Computed values

Formula, Symmetry, Functional, Remark, Formation energy per atom [eV per atom], observed
NbTiVSi6, #42, DFT (r2SCAN), -, -0.36, -
Mn2OsAl3, #123, DFT-PBEsol, -, -0.25, -
Ag2ZnSiSeS3, #1, hybrid DFT (HSE06), -, -0.58, -
TaVAu10, #44, DFT (r2SCAN), not the ground state; doubtful, -0.03, -
Y3ScS6, Cm, DFT (LDA), doubtful: it includes the strain energy of another functional's geometry, -2.09, -
gallium mononitride, #194, DFT (LDA), -, -0.21, GaN (P63mc): formation enthalpy -160 kJ/mol
LaAg2Al3, #191, rMS-RPBEl, -, -0.45, -
YCuSeTe, R-3m, DFT (LDA), doubtful: it includes the strain energy of another functional's geometry, -1.04, -
ZrAu2Ga, #225, hybrid DFT (HSE06), -, -0.48, -
BaPd2P2, P4/mmm, DFT (r2SCAN), -, -0.91, -
ScNiSi, P-62m, r²SCAN+rVV10, -, -0.82, -
HfTiPt2W2, #44, hybrid DFT (HSE06), -, -0.33, -
Sr4Sn2Si3Ge, #8, DFT-PBEsol, -, -0.54, -
CsRbSiH6, #216, DFT-PBEsol, -, -0.24, -
Y2S2Te, #71, DFT (r2SCAN), -, -2.19, -
LaEu3Po4, #221, DFT-PBEsol, -, -1.37, -
Na2Ga2Se3Te, #5, optB88-vdW, doubtful: it includes the strain energy of another functional's geometry, -0.80, -
BaNiPF, #129, optPBE-vdW, -, -2.03, -
AgSbTe, #12, PET-OMat-S (machine-learned potential), -, -0.05, -
CsAgC2, P4/mmm, rev-vdW-DF2, -, 0.34, -
Pb3Si3Ge2, #25, DFT-PBEsol, -, 0.31, -
WRu2Cu, #40, DFT-PBEsol, -, 0.09, -
Cd3SeTe2, #44, MS2, doubtful: it includes the strain energy of another functional's geometry, -0.45, -
Sr3CaAu4As4, C2/m, PBEsol+D3(BJ), doubtful: it includes the strain energy of another functional's geometry, -0.94, -